Calculated properties

crystal & case & method & remark & free-surface segregation energy from a substitutional site in bulk NiAl (negative if bound) (solute on the NiAl fracture surface) [eV] \\
\hline
Cu_Ni substitutional defect at the coincidence-site interface of NiAl(110) and cubic (3C) SiC(111) with Si termination & one solute per 1.16 nm² of interface, lattice-matched at 10:14 surface cells with a 10.9° twist, mismatch strain of 1.4% and -0.6% taken up by SiC & r²SCAN & not checked against measurements; an idealized interface, with no sites tried inside the SiC & -0.37 \\